{"compound": "Cu6LaPd6 (001)", "space_group": "Immm", "method": "DFT (r2SCAN)", "E_surf [J/m^2]": 1.44}
{"compound": "Tc4Fe3Ga2", "space_group": "P-1", "system": "no spin", "method": "DFT (r2SCAN)", "E_form [eV/atom]": 0.23}
{"compound": "GaGeK (0001)", "space_group": "P63/mmc", "method": "DFT (r2SCAN)", "remark": "may be polar", "E_surf [J/m^2]": 0.71}
{"compound": "HfS3", "space_group": "P21/m", "method": "r²SCAN+D4", "E_form [eV/atom]": -1.39}